DFT results

Crystal & Symmetry & Case & Functional & Remark & Result & lab value \\
\hline
Cs1 O5 Rb1 Sb2 & #1 & on the lattice of CsRbBi2O5 & MS-PBEl & doubtful & m$_h$* (harmonic average over directions) 3.385 m₀ & - \\
SrCaTi4O10 & P1 & on the lattice of SrCaGe4O10 & DFT-r2SCAN & - & mean distance to the closest neighbouring atom 1.871 Å; mean first-shell distance at the Ti site 1.877 Å & - \\
WMo$_2$CrC$_4$ (tungsten molybdenum chromium carbide) & #8 & - & SevenNet-l3i5 (machine-learned potential) & - & Voigt–Reuss–Hill shear modulus 152.9 GPa; VRH Young's modulus 400.6 GPa; highest Γ-point phonon frequency of the simulation cell 745.3 cm⁻¹; energy difference ΔE with respect to the Pmm2 arrangement having 44% dissimilar-atom pairs -4.300 meV/atom; VRH Poisson's ratio 0.310; longitudinal sound velocity v$_l$ (polycrystalline) 7.521 km/s & - \\
intermetallic Fe$_5$PtPdNi$_3$ & #99 & - & N12 & - & DOS near E$_F$ (about ±0.2 eV) 0.729 states/eV per atom; spin polarisation of the electronic states near the Fermi level -54.49 %; highest spin moment of any atom 2.704 μ_B & - \\
intermetallic Sc$_4$PdNi$_3$ & #166 & -1% biaxial strain in the (0001) plane & DFT-PBEsol & - & V/N 15.7 A^3/atom & - \\
La$_2$NiZnO$_6$ (lanthanum nickel zinc oxide) & #12 & - & DFT-PBEsol & - & E$_{form}$ -2.34 eV per atom & - \\
intermetallic Ru$_3$Pt$_2$Ag & #8 & +1% biaxial strain in the (001) plane & DFT-PBEsol & - & DOS near E$_F$ (about ±0.2 eV) 1.173 states/eV per atom; energy difference ΔE with respect to the unstrained lattice 4.496 meV/atom; mean in-plane stress σ$_∥$ (positive = tensile) 4.895 GPa & - \\
Cu2 H1 P1 Se4 & #1 & - & DFT-r2SCAN & - & calculated bandgap energy 0.64 eV & - \\
ZrSnS$_4$ (zirconium tin sulfide) & #115 & - & DFT-HSE06 & - & calculated minimum direct band gap 1.814 eV & - \\
C1 Cr1 Fe2 Sn1 & #123 & - & DFT-PBEsol & doubtful & magneto-crystalline anisotropy energy per atom (positive values indicate an easy axis) -0.027 meV/atom; K$_{MCA}$ (> 0 for an easy axis) -0.386 MJ/m³ & - \\
Br1 C1 Cl1 Y2 & #1 & - & rev-vdW-DF2 & - & E$_{form}$ -1.64 eV per atom & - \\
V2Fe3Sn3 & Pmmm & on the lattice of Mn2Fe3Sn3 & DFT-r2SCAN & - & magnetization M 0.96 Bohr magnetons per atom & - \\
Ca$_5$CrSe$_6$ (calcium chromium selenide) & #12 & - & DFT-HSE06 & - & E$_{form}$ -1.94 eV per atom & - \\
Hf$_2$WTiO$_8$ (hafnium tungsten titanium oxide) & #21 & - & DFT-r2SCAN & - & cell length a 5.556 Å; unit-cell edge length b 10.12 Å; lattice parameter c 5.557 Å; ρ 7.618 g/cm^3; mean distance to the closest neighbouring atom 2.007 Å & - \\
C$_{38}$H$_{22}$ & #14 & - & r2SCANh & - & calculated minimum direct band gap 2.013 eV & - \\
F1 Na3 Te1 & #221 & +0.5% biaxial strain in the (001) plane & WC & - & calculated minimum direct band gap 2.353 eV & - \\
RbKCdO2 & I4mm & -1.5% biaxial strain in the (001) plane & DFT-HSE06 & - & V/N 23.1 A^3/atom & - \\
BaSr$_2$Ag$_3$O$_6$ (barium strontium silver oxide) & #12 & - & HISS+SOC & - & calculated bandgap energy 0.00 eV & - \\
MgCoPt$_2$B (magnesium cobalt platinum boride) & #123 & - & PBEsol+DMFT & - & max. long-lived d moment (PM state) 0.383 μ_B; largest equal-time local magnetic moment of any d shell 1.415 μ_B; quasiparticle mass renormalization 1.535 & - \\
intermetallic Co$_3$Ni & #187 & at 8 GPa & DFT-PBEsol & - & V/N 10.0 A^3/atom & - \\
Cu1 Ge2 O5 & #2 & - & DFT-PBEsol & - & E$_{form}$ -1.42 eV per atom & - \\
intermetallic Fe$_2$Co$_5$Ni & #139 & - & PET-OMat-S (machine-learned potential) & - & stiffness matrix element C44 129.9 GPa; VRH Poisson's ratio 0.303; longitudinal sound velocity v$_l$ (polycrystalline) 5.695 km/s; transverse acoustic velocity v$_T$ in polycrystalline form 3.027 km/s; Debye temperature from elastic wave velocities 452.4 K & - \\
Na2CO3 & P63/mmc & -1.5% biaxial strain in the (0001) plane & DFT-HSE06 & - & cell length a 5.140 Å; lattice parameter c 6.382 Å; ρ 2.411 g/cm^3; mean distance to the closest neighbouring atom 1.669 Å; shortest Na–X distance (X in the first shell) 2.323 Å; longest Na–neighbour distance in the first coordination sphere 2.578 Å & unstrained Na2CO3 (C2/m): density 2.533 g/cm³; unstrained Na2CO3 (α, Na2SO4(I) type, P63/mmc): a = 5.22, c = 6.75 Å (high-temperature hexagonal phase) \\
Cd5 Se1 Sn1 Te5 & #8 & - & PET-OMAD-S (machine-learned potential) & - & E$_{form}$ -0.30 eV per atom & - \\